Simulation summary

formula; case; method; remark; result
an adlayer of cod on Al/Cu-terminated θ-CuAl2(101); 1.41 nm² cell, cod: 1,5-cyclooctadiene; RPBE//rev-vdW-DF2; "not checked against measurements; the surface itself rearranges; a forced packing, past saturation"; mean adsorption energy per adsorbate (negative if bound) (5.0 per nm²) 4.21 eV
layer of adsorbed AlCl on the Al/Cu-terminated (001) facet of η2-CuAl (lattice axes ordered b < c < a); 1.23 nm² cell; optB88-vdW//rev-vdW-DF2; "not checked against measurements; at best metastable in rev-vdW-DF2"; mean adsorption energy per adsorbate (negative if bound) (9.7 per nm²) -1.84 eV
iridium (100) surface with adsorbed C2H4; 1.19 nm² cell; RPBE//rev-vdW-DF2; -; "mean adsorption energy per adsorbate (negative if bound) (0.8 per nm²) -0.92 eV; mean adsorption energy per adsorbate (negative if bound) (1.7 per nm²) -0.90 eV; mean adsorption energy per adsorbate (negative if bound) (2.5 per nm²) -0.87 eV; mean adsorption energy per adsorbate (negative if bound) (3.4 per nm²) -0.83 eV; mean adsorption energy per adsorbate (negative if bound) (4.2 per nm²) -0.79 eV; mean adsorption energy per adsorbate (negative if bound) (5.0 per nm²) -0.66 eV"
molybdenum (111) surface with adsorbed MoO3; 1.2 nm² cell; RPBE//rev-vdW-DF2; "not checked against measurements; at best metastable in rev-vdW-DF2"; mean adsorption energy per adsorbate (negative if bound) (5.0 per nm²) -4.39 eV